DFT results

| formula | symmetry | system | theory | computed bandgap [eV] |
|---|---|---|---|---|
| (100) tetragonal Ta$_{4}$Cr surface | No. 87 | 3.6 Å film | r²SCAN | 0.0 |